DFT (r2SCAN) predicts that LiAgCl<sub>2</sub> in I4<sub>1</sub>/amd, No. 141 has a calculated band-gap energy of 2.17 eV. HSE06@PBE gives Sn<sub>3</sub>Zn<sub>2</sub>CdS<sub>3</sub>Se<sub>3</sub> in P31m, No. 157 a calculated band-gap energy of 1.35 eV. DFT (PBEsol) predicts that Mg<sub>4</sub>GeSiO<sub>8</sub> in P3m1, No. 156 (+0.8% axial strain in the [0001] direction) has a unit cell dimension a of 5.957 Å, a c lattice constant of 4.910 Å, a density ρ of 3.587 g/cc, a mean NN distance of 1.811 Å, a minimum first-shell distance around Ge of 1.734 Å and a maximum distance from Ge to its first-shell neighbors of 1.791 Å. DFT (PBEsol) gives cubic NaWO<sub>3</sub> a density of states N(E) averaged over approximately E<sub>F</sub> ± 0.2 eV of 0.197 states/eV per atom. MACE-MPA-0+D3(BJ) (machine-learned potential) predicts that 4H-ZnS in P6<sub>3</sub>mc, No. 186 has a total energy with respect to the P3m1 structure of 1.86 meV atom⁻¹. SCAN gives a sheet of TiSSe an E<sub>vac</sub> − E<sub>CBM</sub> of 5.81 eV. DFT (PBE) predicts that CdSc2Si2O8 in P-3c1 has a density ρ of 3.381 g/cc, a mean NN distance of 1.743 Å, a unit cell dimension a of 5.379 Å, a c lattice constant of 15.15 Å and an average nearest-neighbor distance at the 6-coordinate Cd site of 2.389 Å. DFT (PBE) gives ZrCrMn in Amm2 a total magnetic moment per atom of 0.00 μ_B/atom. MACE-MPA-0 (machine-learned potential) predicts that Pd5CdAs in P4/mmm (-1.5% uniaxial strain along [001]) has an E<sub>strained</sub> − E<sub>unstrained</sub> of 1.350 meV atom⁻¹ and a stress along the uniaxial loading direction (positive for tension) of -1.718 GPa. DFT (PBEsol) gives BaPbLaPO6 in F-43m (+3% biaxial strain in the (001) plane) a mean atomic volume of 14.0 Å^3/atom. PBE0@PBE predicts that gahnite (ZnAl<sub>2</sub>O<sub>4</sub>) has a calculated band-gap energy of 6.94 eV. PET-OMat-S+D3(BJ) (machine-learned potential) predicts that BiSbSe3 in Cm has a lowest zone-center optical phonon frequency (negative if imaginary) of 29.66 cm^-1.